compound & symmetry & functional & splitting of the top two valence bands [eV] \\
\hline
Bi$_2$TlO$_4$Br & P4/mmm & r2SCAN & 0.62 \\